Crystal, Space group, Case, Functional, Remark, Result
"SiH2(NEt2)2 adsorbed on fluorinated bixbyite Y2O3(111), with 3.1 bridging F per nm²", -, "molecular adsorption, coverage 0.52 nm⁻²", r2SCAN+rVV10, -, minimum N-Y distance between adsorbate N and surface Y 2.66 Å; minimum H-Y distance between adsorbate H and surface Y 2.37 Å; minimum Si-O distance between adsorbate Si and surface O 1.73 Å; maximum change in Si–N bond length upon adsorption 0.128 Å; maximum change in Si–H bond length upon adsorption 0.083 Å; maximum change in C–N bond length upon adsorption 0.026 Å
bare Ir(111), -, "C atom (bonded to H, 2 C and Ru; C-C 1.50 Å, C-Ru 2.16 Å) of intact adsorbed RuCp2, coverage 0.98 per nm²", r2SCAN on r2SCAN+rVV10 geometries, "partly dissociated, with a bond stretched by over 18%; at best metastable, as a reacted form is lower", ground-state q_Bader(C) -0.11 e; atoms-in-molecules (AIM) charge on C with the core vacancy present and its charge counted -1.03 e; Bader electrons gained by the adsorbate upon core-hole creation (overestimates the charge transfer) 0.90
amorphous In-Ga oxide (In:Ga = 1:5), -, "Ga atom (bonded to 4 O; 1.75 Å from the defect) at an O vacancy (charge +2; the missing O was bonded to 1 In and 2 Ga; nearest metals Ga at 1.7 Å, Ga at 2.3 Å, In at 2.5 Å, Ga at 3.0 Å and Ga at 3.2 Å)", HSE06 on r2SCAN geometries, such values missed their lab check; a learned potential made the glass, ⁷¹Ga quadrupole coupling C_Q (eQV_zz/h) 11.5 MHz
4H-SiC, -, "defect pair of Sc replacing Si and a C interstitial, minimum-energy configuration at every charge state", HSE06, not checked against measurements, lowest principal elastic dipole moment at charge +1 and E_F = E_v (positive sign: defect expands the lattice) 5.5 eV; second-largest principal value of the elastic dipole tensor P_ij at q = +1 with the Fermi level at the valence band edge (positive sign for expansion) 33.1 eV; maximum eigenvalue of the elastic dipole tensor P_ij for q = +1 and E_F = E_VBM (positive = expansive) 45.5 eV
clean Cu₂O(111), -, "surface Cu atom (bonded to O; 2.9 Å below the adsorbate-free surface's top heavy atom; one of 3 alike) beside reacted AlMe2(OiPr) (split into C4H10AlO (on Cu and O) and CH3 (on O)), coverage = 0.81/nm2", r2SCAN ΔSCF on r2SCAN+rVV10 geometries, "its lab check passed, but had no case like this; another termination may be more stable; the surface is metastable, as it has a lower form; includes a rearrangement of the slab; other products may be lower; less sure for a transition metal in a compound", "E_B(Cu 2p3/2) − E_B(substrate Cu 2p3/2) 0.19 eV; Cu 2p3/2 XPS shift due to initial-state effects, measured from the substrate's own peak 0.19 eV; final-state relaxation term in BE(Cu 2p3/2) − BE(substrate Cu 2p3/2) 0.00 eV"
RuO₂, #136, "F interstitial, lowest-energy site, F coordinated by 3 Ru and 4 O, host O pushed off lattice sites", r²SCAN, "run without spin, though r2SCAN would give the crystal moments", shortest F-Ru interatomic distance 2.04 Å; shortest F-O interatomic distance 2.09 Å; off-centre distance of fluorine from the closest ideal oxygen site (vacated) 1.39 Å
bare Ru(0001), -, "C atom (bonded to H and 2 C, and to 3 Ru of the surface; one of 2 alike) of intact adsorbed NiCp2, coverage 0.99 per nm²", r2SCAN ΔSCF on r2SCAN+rVV10 geometries, "its lab check passed, but had no case like this; partly dissociated, with a bond stretched by over 18%", BE(C 1s) relative to the Fermi edge with single-line experimental calibration 284.64 eV
gaseous B(OMe)3, -, name: trimethoxyborane, binary-encounter-Bethe (BEB) theory on G0W0 levels//ωB97X-D3(BJ), not checked against measurements, total electron-impact ionization cross section at 100 eV 15.6 Å²; total electron-impact ionization cross section at 200 eV 12.9 Å²; total electron-impact ionization cross section at 500 eV 7.81 Å²; total electron-impact ionization cross section at 1000 eV 4.79 Å²